Simulation summary

According to r2SCAN, cesium niobium sulfide (CsNb₃S₆) (space group P-62m) has a magnetic moment of 0.07 μB per atom.
At the r2SCAN+U+rVV10 level, Mn₂(PO₄)(OH)·5H₂O (space group P1) shows a volume of 8.6 Å³ per atom.
According to HSE06, beryllium fluoride (space group I-4) has a calculated least direct gap of 10.39 eV.
According to G₀W₀@r2SCAN, Ba4O3(OH)2 (space group P-3m1) has a calculated excess of the least direct gap over the band gap by G0W0, before the exciton of 0.00 eV.
At the r2SCAN level, potassium niobium selenide (KNb₃Se₆) (space group P6₃22) shows a volume of 27.4 Å³ per atom.
At the PBE level, rubidium sodium telluride (RbNaTe) (space group P4/nmm) shows a volume of 38.4 Å³ per atom.
According to PBEsol+DMFT at 600 K, sodium manganese oxide (NaMn₂O₄) (space group C2/m) (double counting: following, kelvin: 600) has a magnetic ions' share of the states at the poorer edge of the gap by DMFT, taken as 0 if there is no gap or a wide band sets it of 26 %.
At the r2SCAN level, molybdenum nickel silicide (Mo₂Ni₃Si) (space group P6₃/mmc) shows a bulk modulus of 263 GPa.